First-principles data

Task: estimate the PET-OMAD-S (machine-learned potential) result for KAuCl2 (P6_3/mmc).
Answer: ΔEf -1.04 eV per atom

Task: estimate the r2SCAN+SOC result for HfZrAsP (P-3m1) (remark: doubtful: it includes the strain energy of another functional's geometry).
Answer: ΔEf -1.43 eV per atom

Q: What does DFT (PBEsol) give for Mg3Cd3SSe5 (Cm)?
A: The ΔEf is -0.90 eV per atom.

Task: estimate the HSE06 hybrid DFT result for HfZr4C4 (I4/m) (remark: doubtful: it includes the strain energy of another functional's geometry).
Answer: ΔEf -0.96 eV per atom

Q: What does r2SCAN+SOC give for HfTiAg10 (I4/mmm)?
A: The ΔEf is 0.04 eV per atom.

Task: estimate the SevenNet-l3i5 (machine-learned potential) result for Sn2Se3 (Pnma).
Answer: ΔEf -0.38 eV per atom

Q: What does BLYP give for ZrTiB4 (P6/mmm) (remark: doubtful: it includes the strain energy of another functional's geometry)?
A: The ΔEf is -0.90 eV per atom.

Q: What does SG4 give for AuGa (Pnma) (remark: doubtful: it includes the strain energy of another functional's geometry)?
A: The ΔEf is -0.25 eV per atom.

Q: What does HSE06 hybrid DFT give for Cs2BaThS4 (P2/m)?
A: The ΔEf is -1.95 eV per atom.

Q: What does HSE06 hybrid DFT give for SrPd2GaSi (P4/nmm) (remark: doubtful: it includes the strain energy of another functional's geometry)?
A: The ΔEf is -0.81 eV per atom.

Q: What does PET-OMat-S (machine-learned potential) give for MgGa2Se3Te (C2)?
A: The ΔEf is -0.70 eV per atom.

Task: estimate the r2SCAN+D3(BJ)-ATM result for TiRu3P2 (Pmc2_1).
Answer: ΔEf -0.86 eV per atom

Task: estimate the r2SCAN meta-GGA result for YZrZn2 (P4/mmm).
Answer: ΔEf -0.33 eV per atom

Task: estimate the r2SCAN meta-GGA result for Sc5Sb3AsS (Imm2).
Answer: ΔEf -1.37 eV per atom

Q: What does PET-OMat-S (machine-learned potential) give for Nb7Mn6 (R-3m)?
A: The ΔEf is -0.07 eV per atom.

Task: estimate the DFT (PBEsol) result for Hf4CuZn3 (P4/mmm).
Answer: ΔEf -0.18 eV per atom

Task: estimate the DFT-LDA result for Zr4Zn2ON (Amm2) (remark: doubtful: it includes the strain energy of another functional's geometry).
Answer: ΔEf -1.45 eV per atom

Q: What does DFT (PBEsol) give for CsRbAuP (Ama2)?
A: The ΔEf is -0.45 eV per atom.

Q: What does PET-MAD-S 1.6 (machine-learned potential) give for Hf4P5 (I4/m)?
A: The ΔEf is -1.26 eV per atom.

Task: estimate the r2SCAN+rVV10 result for Sn11Si (C2) (remark: doubtful: it includes the strain energy of another functional's geometry).
Answer: ΔEf 0.11 eV per atom

Task: estimate the SOGGA11 result for Ba2Ca4AlPb (P-1) (remark: doubtful: it includes the strain energy of another functional's geometry).
Answer: ΔEf -0.33 eV per atom

Task: estimate the DFT-LDA result for AgHg2GaSeS3 (Cm) (remark: doubtful: it includes the strain energy of another functional's geometry).
Answer: ΔEf -0.38 eV per atom

Q: What does r2SCAN meta-GGA give for Ni2Sn3 (P63/mmc)?
A: The ΔEf is -0.16 eV per atom.

Task: estimate the r2SCAN meta-GGA result for TiTaW4 (Cmmm).
Answer: ΔEf -0.08 eV per atom

Task: estimate the PET-OMAD-S+D3(BJ) (machine-learned potential) result for a 2D sheet of As4S3Te3 (Cm) (1L).
Answer: ΔEf 0.01 eV per atom

Task: estimate the PET-OMAD-S (machine-learned potential) result for Cs4BeP2 (R-3m).
Answer: ΔEf -0.37 eV per atom

Task: estimate the DFT (PBEsol) result for Ba2SrRuSb2O6 (P-3m1).
Answer: ΔEf -1.79 eV per atom

Task: estimate the rev-vdW-DF2 result for AlBiS2 (R-3m) (remark: doubtful: it includes the strain energy of another functional's geometry).
Answer: ΔEf -0.92 eV per atom

Task: estimate the DFT (PBEsol) result for SrBiCuS2Te (Cmcm).
Answer: ΔEf -0.80 eV per atom

Task: estimate the r2SCAN meta-GGA result for CaLa2Ag3Au3 (P-62m).
Answer: ΔEf -0.58 eV per atom

Task: estimate the DFT (PBEsol) result for Ca2AlGeAs (P2_1/m).
Answer: ΔEf -0.77 eV per atom

Q: What does rev-vdW-DF2 give for Cu3AgN4C4O4 (P-1)?
A: The ΔEf is 0.29 eV per atom.